compound; space group; theory; density of states within about 0.2 eV of the Fermi energy [states/eV per atom]
Pb2ZnHgTe4; P2/m; GAM; 0.251